DFT results

With rMGGAC, we obtain for rhombohedral SnCd₃SSe₃ (space group #160) (under 0.5 GPa) (remark: doubtful: the run may have ended in a false, metastable or unconverged electronic or spin state) a computed smallest direct gap of 1.447 eV.